Calculations on the gas-phase reaction SnF4(NH2Me) → SnF4 + MeNH2 with ωB97M-V//PBE0-D3(BJ) (remark: not checked against measurements) yield a bond dissociation enthalpy (BDE) at 298 K of 130.7 kJ/mol, a reaction Gibbs energy, Δ_rG, at T = 298 K and p = 1 bar of 86 kJ/mol, a reaction Gibbs energy, Δ_rG, at T = 500 K and p = 1 bar of 55 kJ/mol and a reaction Gibbs energy, Δ_rG, at T = 700 K and p = 1 bar of 23 kJ/mol. Calculations on the gas-phase reaction In(thd) → In + thd (thd: 2,2,6,6-tetramethyl-3,5-heptanedionato) with PBE0-D3(BJ) (remark: not checked against measurements; spin-orbit coupling is treated only roughly) yield a bond dissociation enthalpy (BDE) at 298 K of 374.9 kJ/mol and a reaction entropy change at 298 K, 1 bar of 156 J/(mol K).